Computed values

ωB97M-V/SMD//B3LYP-D4 with no outer waters gives [Au(HSO4)(OH)(H2O)2]+ (solvent: water) (square planar, singlet, ligand bound by 1 sulfuryl O, protonated at sulfuryl O; ligand, in any protonation state: sulfate) a Wiberg bond order from Au to the ligand's sulfuryl O of 0.46, a bond order between gold and coordinated OH⁻ from Wiberg analysis of 0.58, a lowest Au–OH2 Wiberg bond index of 0.29 and a largest Au–O(water) Wiberg bond index of 0.34.